First-principles data

Within r2SCAN+rVV10, the tetragonal polymorph of Hf0.5Zr0.5O2 (P42/nmc) with tin replacing 6.25% of the host cations (+2% biaxial strain relative to the polar phase's (111) plane, lowest-energy orientation for this phase, one Hf15Zr15Sn2O64 SQS cell) (remark: the tetragonal cell is distorted, and is tetragonal only on average) is found to have an effective number of nearest neighbors of O of 3.2 and a mean bond length of oxygen atoms of 2.129 angstrom. Within r2SCAN molecular dynamics, one impact of a neutral 25 eV Xe atom on Si(100)-(2×1) with Br-saturated dimers (1 Br on each dimer Si) (impinging along the normal, aimed 0.1 Å from the highest Si, with the line 0.77 Å from an Br atom 2.1 Å over the top and 0.10 Å from an Si atom in the top level, surface at 0 K, depths below the host's highest atom (above it negative)) (remark: one trajectory, not a mean) is found to have a substrate kinetic energy Ek at 1.3 fs of 0.00 eV, a substrate kinetic energy Ek at 11.6 fs of 0.00 eV, a substrate kinetic energy Ek at 22.3 fs of 0.01 eV, a substrate kinetic energy Ek at 33.3 fs of 0.15 eV, a substrate kinetic energy Ek at 45.8 fs of 3.42 eV and a substrate kinetic energy Ek at 48.8 fs of 5.56 eV. Within r2SCAN on r2SCAN+rVV10 geometries, a surface Al atom (bonded to 3 O, and to Br of the adsorbate; 0.1 Å below the adsorbate-free surface's top heavy atom) beside reacted HBr (split into Br (on Al) and H (on O)) on bare a-Al2O3 (0.90 nm⁻² coverage) (remark: one small patch, and a learned potential made the glass; other products may be lower) is found to have an Al Bader charge (ground state) of 2.44 e and a final-state partial charge on Al from Bader analysis, including the charge of the core hole of 2.77 e. Within harmonic transition-state theory on rev-vdW-DF2, the reaction MoH2Cp2* + H* → MoH2(Cp)* + CpH* on Mo(110) (remark: this method missed its lab check on barriers; the saddle is only one stage's, and another may be higher; the barrier may be far too high, as the path may not begin at the reactant's lowest pose; DFT didn't follow the whole path) is found to have a log10 kb (s⁻¹ per site, unit coverages) at 300 °C of 6.7.